Simulation summary

1. Cs2SbOF5 [I4mm]: AM05 (remark: doubtful) harmonic average of the effective mass of holes over crystal directions 3.357 m₀
2. sodium thallium niobium selenide (NaTl2NbSe4) [I-42m]: DFT (PBEsol) harmonic average of the effective mass of holes over crystal directions 0.455 m₀, GH 6.54 GPa, VRH-averaged elastic modulus E 18.02 GPa, elastic tensor component C11 50.19 GPa, elastic tensor component C12 14.42 GPa
3. KBaSeCl [P4/mmm]: r2SCAN meta-GGA (remark: doubtful) harmonic average of the effective mass of holes over crystal directions 0.555 m₀
4. ordered Cs0.25K0.25Rb0.5BrF [Amm2]: GAM harmonic average of the effective mass of holes over crystal directions 2.398 m₀
5. indium gallium phosphide (InGa5P6) [P31m]: r2SCAN meta-GGA harmonic average of the effective mass of holes over crystal directions 0.273 m₀
6. BaSrSnTe3 [C2/m]: r2SCAN meta-GGA harmonic average of the effective mass of holes over crystal directions 0.501 m₀, GH 17.91 GPa, VRH-averaged elastic modulus E 44.67 GPa, highest Γ-point phonon frequency of the simulation cell 141.3 cm^-1, excess enthalpy over a mechanical mixture of P-3m1 Ba2SnTe3 and P-3m1 Sr2SnTe3 -0.052 meV per atom, ν_VRH 0.247
7. ordered Al0.5Ga0.5P0.5Sb0.5 [Cc]: DFT-LDA harmonic average of the effective mass of holes over crystal directions 0.200 m₀, GH 41.91 GPa, VRH-averaged elastic modulus E 105.0 GPa, highest Γ-point phonon frequency of the simulation cell 431.7 cm^-1, ν_VRH 0.253, Vickers hardness (empirical model) 6.328 GPa
8. CaAl2O4 (monocalcium aluminate) [Fd-3m]: r2SCAN+D3(BJ) harmonic average of the effective mass of holes over crystal directions 2.749 m₀
9. Na2Ca2SeTeF2 [P4mm]: vdW-DF3-opt2 harmonic average of the effective mass of holes over crystal directions 0.684 m₀
10. BiZn3Ca3Sb2H3 [R3]: DFT (PBEsol) harmonic average of the effective mass of holes over crystal directions 0.151 m₀, GH 30.67 GPa, VRH-averaged elastic modulus E 76.22 GPa, highest Γ-point phonon frequency of the simulation cell 1345 cm^-1, excess enthalpy over a mechanical mixture of P3m1 CaZnSbH and P3m1 CaZnBiH 1.001 meV per atom, ν_VRH 0.242
11. TaNbV2O10 [Amm2]: r2SCAN meta-GGA harmonic average of the effective mass of holes over crystal directions 1.669 m₀
12. AlLuBr5Cl [P1]: r2SCAN+D3(BJ) (remark: doubtful) harmonic average of the effective mass of holes over crystal directions 1.612 m₀
13. Cs-K-Li-Bi compound CsKLiBi [R3m]: SCAN+rVV10 (remark: doubtful: the gap is so narrow that the bands may be inverted) harmonic average of the effective mass of holes over crystal directions 0.678 m₀
14. lithium indium fluoride (Li5InF8) [I-4m2]: r2SCAN meta-GGA harmonic average of the effective mass of holes over crystal directions 3.640 m₀, GH 37.97 GPa, VRH-averaged elastic modulus E 98.99 GPa, ν_VRH 0.303, speed of sound (longitudinal, polycrystalline) 5.954 km s⁻¹
15. ordered Cd0.2Zn0.8O [I-4m2]: DFT (PBEsol) (remark: doubtful: the gap is so narrow that the bands may be inverted) harmonic average of the effective mass of holes over crystal directions 0.180 m₀
16. cesium thallium chloride (Cs3TlCl4) [I4/mmm]: r2SCAN meta-GGA harmonic average of the effective mass of holes over crystal directions 0.929 m₀, highest Γ-point phonon frequency of the simulation cell 127.0 cm^-1